Calculated properties

amorphous InGaZnO4 cooled from the melt at 270 K/ps, Ga atom (bonded to 4 O; 3.14 Å from the defect) at interstitial H (charge +1; as a hydroxyl; nearest metals Zn at 2.6 Å, Zn at 2.6 Å, Zn at 2.7 Å, In at 2.9 Å and Ga at 3.1 Å) by r2SCAN (remark: not checked against measurements; a learned potential made the glass; without the cell's charged background, about 0.2 eV higher per unit of positive charge; with the core hole its sign may differ) -> initial-state ΔBE(Ga 1s) vs. the Ga mean in the defect-free film 0.23 eV, initial-state chemical shift of the Ga 1s XPS binding energy from the same atom's defect-free value -0.14 eV